When Ta2W3Mo2As2 (space group I4/mmm) is calculated with r2SCAN+rVV10, the formation energy is -0.20 eV per atom.
When the (10-1) Ti3NiSi3 surface (space group C2/m) (no spin) is calculated with r2SCAN, the surface energy is 2.21 J/m2.
When KSnPS4 (space group P2_1) is calculated with r2SCAN, the modulus of elasticity in shear is 9 GPa and the modulus of elasticity in tension is 22 GPa.
We ran the study of adsorption in HSE06+D4 (starting from r2SCAN+rVV10's structures) on the (110) Ba4ZrAs4 surface (space group P4_2/nmc) and found that its E_ads(O) from HSE06+D4 is 0.13 eV, its E_ads(S) from HSE06+D4 is -0.95 eV and its HSE06-D4 adsorption energy of O relative to that of S is 1.08 eV.